1. rhombohedral lithium zirconium nitride (Li2Zr3N4) (space group R-3m), (11-23) facet: r2SCAN meta-GGA surface energy 1.2 J/m²
2. CuPt-ordered Ga2AsP (space group R3m): r2SCAN meta-GGA calculated band gap 1.5 eV; vs expt.: GaP0.5As0.5 (alloy, F-43m): band gap 2.05 eV